First-principles data

According to r2SCAN-D4//ωB97X-D3(BJ), the gas-phase dissociative electron attachment e⁻ + ZrCl2(NEt2) → ZrCl(NEt2)⁻ + Cl (remark: not checked against measurements) has a thermodynamic threshold (T = 0 K) of 4.69 eV.

According to RPBE ΔSCF on r2SCAN+rVV10 geometries, a surface Ru atom (bonded to 6 Al and 4 Ru, and to 2 C of the adsorbate; 0.1 Å above the adsorbate-free surface's top heavy atom; one of 2 alike) beside intact adsorbed HfCp(NMe2)3 on bare RuAl(110) (coverage 1.00 per nm²) (remark: its lab check passed, but had no case like this; partly dissociated, with a bond stretched by over 18%; at best metastable, as a reacted form is lower) has a Ru 3d5/2 CLS relative to the substrate component of 0.24 eV.

At the rev-vdW-DF2 level, the reaction CH3CH2OH* → CH3CHOH* + H* on Ni(111) (remark: not checked against measurements) shows a reaction energy with each species adsorbed separately of 0.07 eV.

At the transition-state theory on RPBE//r2SCAN+rVV10 level, the reaction SiH3CH3(g) → SiH2CH3* + H* (dissociative adsorption) at the two atoms of one dimer (bare Si and bare Si) on clean Si(001)-(2×1) with one subsurface C atom just below the reaction site (2.36 nm² cell) (remark: r2SCAN+rVV10 missed its lab check on barriers) shows a log10 of the reaction rate per free site in s⁻¹ from the gas at 1 Torr and 400 °C of -0.8, a log10 of the reaction rate per free site in s⁻¹ from the gas at 1 Torr and 600 °C of -0.1, a log10 of the reaction rate per free site in s⁻¹ from the gas at 1 Torr and 800 °C of 0.3 and a log10 of the reaction rate per free site in s⁻¹ from the gas at 1 Torr and 1000 °C of 0.6.

At the r²SCAN level, an O atom (neighbours Ga at 1.81 Å (which has 5 O), Ga at 1.83 Å (3 O), Zn at 2.04 Å (5 O); 2.73 Å from the defect) at an O vacancy (charge +1; the missing O was bonded to 1 In and 2 Ga; nearest metals Ga at 1.6 Å, Ga at 2.0 Å, In at 2.5 Å, Zn at 3.4 Å and Zn at 3.5 Å) in amorphous InGaZnO_x (In/Ga/Zn molar ratio 2/1/2) (remark: a learned potential made the glass; the structure isn't a minimum in HSE06; it may ionize in a larger cell; this form is never the stable one in HSE06) shows a spin-up minus spin-down s-electron count in the atomic PAW sphere of 0.006 electrons and a p spin population ρ_p inside the atom's PAW sphere of 0.049 electrons.

According to rev-vdW-DF2, an ordered monolayer of the amine C12H27N (R-NH2 → RNH2*, R = dodecyl) on clean ruthenium (0001) surface (5.29 molecules per nm², 1 per cell) (remark: this kind of calculation missed its lab check; such tilts were far too large) has a polar angle of the tail axis measured from the substrate normal of 4 degrees.

At the r2SCAN+rVV10 level, W(CO)₆(ads) on a-SiO₂, Si-CH₃ site density 4.1 /nm² (coverage 0.69 per nm², intact) (remark: not checked against measurements; one small patch, and a learned potential made the glass) shows an adsorption energy (negative if bound) of -0.56 eV.

At the r2SCAN+rVV10 level, an O atom (in ClMoO; bonded to Mo, and to 3 Mo of the surface) of reacted MoOCl4 (split into ClMoO (on Mo) and 3 × Cl (on Mo)) on bare Mo(110) surface (coverage 0.89 per nm²) (remark: other products may be lower) shows a length of the O–Mo bond of 2.08 Å, a closest O–Mo contact distance to the surface of 2.11 Å, a d_max(O–Mo) to the surface of 2.19 Å and a height above the topmost non-hydrogen atom of the adsorbate-free surface of 1.4 Å.

According to r2SCAN+rVV10, the 180° polarization domain wall on (314̄0) in wurtzite-structure GaN (an IDB* with a kink every 3½ cells, whose step moves those kinks, at -1% biaxial strain across the polar axis) has a ⟨d(Ga)⟩ in the domain interior of 1.934 Å, an average gallium bond length at the domain wall of 1.927 Å and a mean bond length l_av of Ga at the top of the barrier to domain-wall motion of 1.925 Å.

At the rev-vdW-DF2//r2SCAN+rVV10 level, the reaction Ca* + 2 F* + CH3COOH(g) → Ca vacancy + CaF(CH3COO)(g) + HF(g) at a top Ca atom (originally bonded to 7 F) on CaF₂ (111) (1.52 nm² cell) (remark: r2SCAN+rVV10 missed its lab check on which materials etch) shows an overall reaction energy, normalised to the number of atoms removed of 5.57 eV.

According to RPBE//rev-vdW-DF2, an adlayer of CHC on Pt(111) (1.29 nm² cell) has a mean reaction energy per adsorbate for forming the adlayer from CH₄(g) and H₂(g), at 0.8 nm⁻² of 3.72 eV.

At the r2SCAN-D4//ωB97X-D3(BJ) level, the gas-phase dissociation GeOF2 → GeF2 + O (remark: not checked against measurements) shows a bond strength (BDE, 0 K) of 3.06 eV.

At the r²SCAN level, a random bcc W0.75Ta0.25 alloy shows a lattice parameter (a) of 3.197 Å, a ⟨d(Ta-Ta)⟩ of 2.804 Å, a ⟨r_Ta-W⟩, mean bond length of 2.779 Å and a ⟨d(W-W)⟩ of 2.758 Å.

At the ωB97M-V//ωB97X-D3(BJ) level, the gas-phase dissociative ionization e⁻ + IrOBr → IrO⁺ + Br + 2 e⁻ (remark: not checked against measurements) shows a thermodynamic threshold (T = 0 K) of 12.67 eV.

According to ωB97M-V//r2SCAN+rVV10, the reaction Mo(MeCp)(CO)2(NO) → Mo(MeCp)(CO)(NO)* + CO (Mo(MeCp)(CO)2(NO) = dicarbonyl(methylcyclopentadienyl)(nitrosyl)molybdenum) at a full inhibitor layer of (dimethylamino)trimethylsilane (bound by SiMe3(NMe2) + H* → SiC3H9* + C2H7N; 2.7 per nm²) on amorphous Al2O3 with 7.2 OH per nm² (1.11 nm² cell) (remark: not checked against measurements; one patch of a glass that a learned potential made; the slab has a lower form) has an energy of the adsorbed products relative to the separated reactants of 0.81 eV and an overall reaction energy, separated reactants to separated products of 0.49 eV.

According to r2SCAN with semicore states, an In atom (bonded to 5 O at 2.04 to 2.27 Å) in amorphous InGaZnO₄ quenched at 270 K/ps (defect-free, quenched sample 3) (remark: such values missed their lab check, which had only other elements; a learned potential made the glass; the sign means little, as η is near 1) has a C_Q(¹¹⁵In) of 290 MHz.

At the r²SCAN level, wurtzite GaN with Zn on 4.17% of the cation sites and Sn on 4.17% of the cation sites (stress-free, one quasi-random Ga44Zn2Sn2N48 cell) (remark: the same calculation in HSE06 missed its lab check) shows a calculated band gap E_g (counting any defect levels) of 1.9 eV.

At the r²SCAN level, the Y_Si defect in zincblende Si₀.₅Ge₀.₅ [F4̄3m] (an ordered alloy, net spin 0 μB at charge +1 and 1 μB at charge 0) (remark: this method missed its lab check) shows a transition level ε(+/0) measured from the VBM of 0.05 eV and a transition level ε(+/0) measured down from the CBM of 0.72 eV.

At the transition-state theory on r2SCAN+rVV10 level, the reaction HfCpCl3 → HfCl3* + C5H5* (HfCpCl3 = trichloro(cyclopentadienyl)hafnium) on pristine Cu(111) (0.88 nm² cell, gas at 10 Pa) (remark: this method missed its lab check on sticking probabilities; with estimated vibrations) shows a log10(ν / s⁻¹) of the reaction out of the adsorbed state at 250 °C of 12.6 and a log10 of the surface reaction rate constant relative to the adsorbed state, k in s⁻¹, T = 250 °C of 2.8.

At the r2SCAN + a Boltzmann size-effect model level, CaPd₅ [P6/mmm] ((10-10) top surface, current along [0001], single crystal with fully diffuse surfaces) (remark: not checked against measurements; its bulk resistivity comes from a calculation that missed its lab check) shows a resistivity of a 5 nm wide square wire at 295 K of 25.1 micro-ohm cm, a resistivity of a 10 nm wide square wire at 295 K of 20.8 micro-ohm cm and a resistivity of a 20 nm wide square wire at 295 K of 18.5 micro-ohm cm.

According to ωB97M-V//PBE0-D3(BJ), the gas-phase reaction As(SiH3)Cl2 → AsCl2 + SiH3 has a BDE_298 of 237.0 kJ mol⁻¹, a ΔG (298 K, 1 bar) of 190 kJ mol⁻¹, a ΔG (500 K, 1 bar) of 158 kJ mol⁻¹ and a ΔG (700 K, 1 bar) of 127 kJ mol⁻¹.

According to HSE06, the Si_O defect in polar orthorhombic ZrO₂ (on the 4a site with 3 Zr + 1 O neighbours at a mean 2.23 Å) has a shortest Si–Zr separation, defect charge -2 of 2.42 Å and a distance of the Si atom from the lattice site, charge -2 of 0.83 Å.

According to scalar-relativistic Hartree-Fock, a neutral Zr atom interacting with a neutral Cd atom in vacuum (lowest electronic state found, relative to the separate atoms) (remark: not checked against measurements) has an interatomic potential at 2.2 Å of 3.069 eV, an interatomic potential at 2.4 Å of 1.506 eV, an interatomic potential at 2.6 Å of 0.699 eV and an interatomic potential at 2.8 Å of 0.302 eV.

According to LDA, the P21/c monoclinic phase of HfO₂ with Ti dopants occupying 6.25% of cation sites (clamped to the polar phase's (111) plane at +3% biaxial strain, in its own lowest orientation, one quasi-random Hf30Ti2O64 cell) (remark: not checked against measurements) has a calculated band gap E_g (counting any defect levels) of 3.2 eV.

According to detailed balance with unit sticking on rev-vdW-DF2, adsorbed Al(N(CH₃)₂)2[MeC(NMe)2] on the aluminum/cobalt-terminated (110) surface of CoAl (Me-amd: N,N'-dimethylacetamidinate) (remark: this method missed its lab check on binding energies) has a log10 k_des(200 °C) in s⁻¹ of -0.5, a log10 k_des(300 °C) in s⁻¹ of 3.4 and a log10 k_des(400 °C) in s⁻¹ of 6.2.

At the transition-state theory on ωB97M-V//r2SCAN+rVV10 level, the reaction BuPO3H2 → PC4H10O3* + H* (BuPO3H2 = butylphosphonic acid) on a-HfO₂ with a surface OH coverage of 6.7 per nm² (1.19 nm² cell, gas at 10 Pa) (remark: r2SCAN+rVV10 missed its lab check on sticking probabilities; no saddle was found; one patch of a glass that a learned potential made) shows a log10 of the gross forward rate per site in s⁻¹ at 250 °C, not corrected for the reverse reaction of 4.3.

According to r²SCAN, an O atom (bonded to 1 In and 3 Zn at 2.02 to 2.04 Å) in amorphous InGaZnO_x (In/Ga/Zn molar ratio 1/3/2) (defect-free, quenched sample 7) (remark: such values missed their lab check; a learned potential made the glass) has a ¹⁷O quadrupolar coupling constant C_Q of -2.38 MHz and an EFG asymmetry parameter η of 0.48.

At the B2GP-PLYP-D3(BJ)//ωB97X-D3(BJ) level, the gas-phase dissociative electron attachment e⁻ + CuCp2 → CuCp + Cp⁻ (remark: not checked against measurements) shows a thermodynamic threshold (T = 0 K) of -0.38 eV.

According to r2SCAN+rVV10, the reaction BuSH → SBu* + H* (by S-H scission, on the surface's metal atoms; BuSH = butanethiol) on W(110), with half a layer of O in threefold hollows (2×1) (1.13 nm² cell) (remark: this method missed its lab check on barriers) has an activation energy E_a referenced to the adsorbed state of 0.33 eV and an energy of the transition state with respect to the separated reactants of -1.06 eV.

According to ωB97X-D3(BJ), gaseous CF3SO3H (name: trifluoromethanesulfonic acid) has a partial charge per F atom (Hirshfeld) of -0.06 e, a stockholder (Hirshfeld) charge on C of 0.20 e, a stockholder (Hirshfeld) charge on S of 0.51 e, an OH group charge (Hirshfeld) of 0.04 e and a Hirshfeld charge on each O atom that bears no H of -0.27 e.

At the optB88-vdW//rev-vdW-DF2 level, adsorbed TiI₄ + adsorbed H → adsorbed TiI₃ + adsorbed HI on Al-terminated Al₃Ti(110) (remark: the same calculation in rev-vdW-DF2 missed its lab check; probably too high; only an estimate, as no saddle converged) shows an activation energy relative to the separately adsorbed reactants of 1.73 eV.

According to r2SCAN with semicore states, an In atom (bonded to 5 O at 2.08 to 2.27 Å) in a-In-Zn-O (cation ratio In:Zn = 2:1) (defect-free, quenched sample 2) (remark: such values missed their lab check, which had only other elements; a learned potential made the glass) has a C_Q(¹¹⁵In) of 313 MHz.